Computed values

r²SCAN predicts that a (010) slab of K₂PbSSe (space group P2₁/m) (slab thickness = 10.8 Å) has a calculated bandgap of 1.79 eV.